DFT results

WTa₃S₇Te in #6
functional: HSE06 hybrid DFT
calculated band-gap energy: 0.00 eV